DFT results

formula  space group  system  method  result  measured
O3-NaCoO$_{2}$  R$\bar{3}$m  -4.5% uniaxial deformation along [0001], cell otherwise fixed  PBEsol  computed band gap E$_{g}$ 0.9 eV  -
wurtzite ZnS  P63mc  +2.4% uniaxial strain along [11-20]  GW (G₀W₀@LDA)  computed direct band gap 3.356 eV  unstrained ZnS (2H, P63mc): band gap 3.91 eV (2 K, gap at Gamma)
monoclinic Cu$_{6}$Sn$_{5}$  C2/c  +3% biaxial strain in (001), no Poisson relaxation  WC  average DOS within approximately ±0.4 eV of the Fermi level 0.348 states/eV per atom  -
tetragonal K$_{2}$MnF$_{4}$  I4/mmm  -  SevenNet-l3i5+D3(BJ) (machine-learned potential)  cell volume per atom 17 Å^3/atom  -